DFT results

compound; system; theory; remark; result
Ti-for-Al substitution at the Σ5 (310)[001] symmetric tilt grain boundary in RhAl of CsCl type; solute concentration at the boundary of 1 atom/0.84 nm²; DFT-PBEsol; not checked against measurements; ΔE_seg for the lowest-energy segregation site, bulk RhAl substitutional reference (negative = attractive) -0.34 eV
Cl substituting for Rh at the coincidence interface of RhAl(110) with O-terminated α-quartz SiO2(0001); substituting for Rh 0.2 Å from the interface plane, one solute atom per 1.25 nm², matched at 10:6 surface cells, rotated by 0°, SiO2 strained by 0.9% and -1.1%; DFT-r2SCAN; "not checked against measurements; an idealized interface, with no sites tried inside the SiO2; the partner has distorted; the solute relaxes over 1 Å off that site"; E_seg vs. substitutional solute in bulk RhAl (E_seg < 0: segregation favored) -5.34 eV